{"formula": "CsI", "case": "(001) film, about 8 Å thick, with Tl for the outermost Cs", "xc": "r²SCAN", "electron affinity [eV]": 2.5}